Compound, Symmetry, Case, Theory, Remark, Result
orthorhombic ordered PdGe0.5Si0.5, Pmc21, -, r2SCAN, doubtful: it includes the strain energy of another functional's geometry, formation energy -0.5 eV per atom
tetragonal ordered Cs0.5Rb0.5Br, P4/mmm, 1:1 superlattice, r2SCAN+SOC, -, volume 38 Å³ per atom
CoI2, -, "isolated sheet, bilayer, 180° twist, I on top of I", LDA, -, magnetic moment 0.3 μB per atom
tetragonal CeLaTa2S2, P4mm, -, LDA, -, theoretical band gap 0.0 eV
Sb2Se2Te, -, "sheet, two layers, turned 180°, Se over Se", LDA, doubtful, electron affinity 4.5 eV
trigonal ordered Al0.5Ga0.5Sb0.25As0.75, P3m1, 4:4 superlattice, PBEsol, -, formation energy -0.3 eV per atom
MgI2, -, isolated sheet, r2SCAN+D3(BJ), -, electron affinity 2.4 eV
trigonal TiWC, P3m1, -, r2SCAN, doubtful: it includes the strain energy of another functional's geometry, formation energy -0.5 eV per atom